Compound  Space group  Case  Method  ¹⁴N NQCC [MHz]  Voronoi spin population of the atom [electrons]
wurtzite AlN  P63mc  B on Al's site next to Li on Al's site, charge 0, spin 1, about C1 symmetry, nucleus: N with 1 B at 1.61 Å, 2 Al at 1.96 to 1.98 Å and 1 Li at 2.33 Å, with the most spin  r2SCAN on HSE06 geometries  4.57  0.735